Computed values

Task: estimate the HSE06 on r²SCAN geometries result for a Ga atom (bonded to 4 O; 3.33 Å from the defect) at an O vacancy holding one H (charge -1; as H on metal; the missing O was bonded to 2 In, 1 Ga and 1 Zn; nearest metals Zn at 1.8 Å, In at 1.8 Å, Ga at 1.9 Å, In at 2.7 Å and Ga at 3.3 Å) in melt-quenched amorphous InGaZnO4 (quench rate 270 K/ps) (remark: such values missed their lab check; a learned potential made the glass; it may ionize in a larger cell; metals trap two of the electrons, and in HSE06 such forms are almost never as stable as charge +1; includes a lasting rearrangement of the glass).
Answer: quadrupole interaction constant C_Q of the ⁷¹Ga nucleus 17.8 MHz